Calculated properties

bare tungsten(110), tricarbonyl(trimethylenemethane)ruthenium adsorbed on a full inhibitor layer of acetic acid (bound by AcOH → C2H3O2* + ½ H2; 7.4 per nm²), less one molecule per cell,, 1.48 nm² surface unit cell, gas-phase pressure of 10 Pa by transition-state theory on optB88-vdW//r2SCAN+rVV10 (remark: not checked against measurements; with estimated vibrations) -> log10 of the fractional coverage of physisorbed or chemisorbed intact molecules in equilibrium with the gas at 250 °C, not counting reactions -10.5